Simulation summary

| crystal | system | method | remark | result |
|---|---|---|---|---|
| interstitial O at the metastable form of the coincidence interface of NiAl(110) with N-terminated wurtzite AlN(000-1) | most stable interstitial site that displaces no host atom, one solute atom per 0.93 nm², matched at 8:11 surface cells, rotated by 12.4°, AlN strained by 3.7% and -2.7% | r2SCAN | not checked against measurements; an idealized interface, with no sites tried inside the AlN; the clean interface may be only metastable; it's nearly two separate defects in one place | interstitial segregation energy with respect to bulk NiAl (negative if segregation is exothermic) -2.72 eV |
| F at the asymmetric 52.2° grain boundary (3 -4 0)/(2 -11 10) (Σ75) in CsCl-type NiAl | lowest arrangement found, 3.25 solute atoms per nm² | r2SCAN | not checked against measurements; the solute changed the boundary's structure; counted from an added atom in the bulk, though it's lower there on a host's site; a lower structure may exist | segregation energy from an interstitial site in bulk NiAl (negative if bound) (mean per solute atom) -3.49 eV |